Task: estimate the r2SCAN meta-GGA result for NaIn3S5 in Pbam.
Answer: ρ_calc 4.52 g/cm^3, E_hull (compound itself excluded from the hull) 3 meV atom⁻¹ and atomization energy per atom 3.47 eV atom⁻¹

Q: What does r2SCAN+rVV10 give for BaSrTi2O6 in Cm?
A: The formation energy from the elements is -3.52 eV atom⁻¹.

Q: What does r2SCAN meta-GGA give for CaCo2Ni2 in I4/mmm?
A: The formation energy from the elements is 0.16 eV atom⁻¹.

Q: What does r2SCAN+rVV10 give for Bi4Te5S in R-3m?
A: The formation energy from the elements is -0.30 eV atom⁻¹.